Simulation summary

At the r2SCAN on HSE06 geometries level, a Li–Ga defect pair (Li_Al–Ga_Al) in aluminum nitride (charge -1, spin 1/2, about Cs symmetry, nucleus: N with 3 Al at 1.82 to 1.85 Å and 1 Li at 1.95 Å, 3.31 Å from the atom with the most spin, mean of 2 alike) (remark: the sign means little, as η is near 1) shows a ¹⁴N NQCC of -0.51 MHz.